Calculated properties

compound	system	theory	remark	size of the largest atomic moment that opposes the main one (in its PAW sphere) [μB]	size of the largest atomic moment (in its PAW sphere) [μB]
one Ar atom on free-standing graphene with a six-atom hole (one ring)	in the physisorbed state	HSE06-D3(BJ) on r2SCAN+rVV10 geometries	-	0.58	0.58
one Cl2 molecule on freestanding O-doped porous graphene (pore of one missing six-atom ring, 6 substitutional O atoms at the rim)	dissociated	RPBE-D3(0) on r2SCAN+rVV10 geometries	some fragments have no bond to the sheet; one such state, which may not be the lowest	0.14	0.14